{"compound": "Mn2Al3Si2", "space_group": "Cm, no. 8", "method": "DFT (r2SCAN)", "minimum site-exchange energy of two unlike atoms [eV]": 0.20}
{"compound": "NaScSnO4", "space_group": "Pmc21", "system": "elements: metals", "method": "DFT (LDA)", "minimum site-exchange energy of two unlike atoms [eV]": 0.10}
{"compound": "CsPaS3", "space_group": "Pm-3m, no. 221", "system": "elements: metals", "method": "r2SCAN+rVV10", "minimum site-exchange energy of two unlike atoms [eV]": 4.51}
{"compound": "Y3Ir3Al", "space_group": "Cmcm, no. 63", "system": "elements: metals", "method": "DFT (r2SCAN)", "minimum site-exchange energy of two unlike atoms [eV]": 1.75}
{"compound": "ScPd7", "space_group": "Fm-3m", "system": "elements: metals", "method": "DFT (r2SCAN)", "minimum site-exchange energy of two unlike atoms [eV]": 0.15}
{"compound": "CaFe2Si2", "space_group": "I4/mmm, no. 139", "system": "elements: metals", "method": "DFT (r2SCAN)", "minimum site-exchange energy of two unlike atoms [eV]": 1.95}
{"compound": "NaAlGe", "space_group": "R-3m", "system": "elements: metals", "method": "DFT (r2SCAN)", "minimum site-exchange energy of two unlike atoms [eV]": 1.47}
{"compound": "OsAsP", "space_group": "Pbca, no. 61", "method": "DFT (r2SCAN)", "minimum site-exchange energy of two unlike atoms [eV]": 2.08}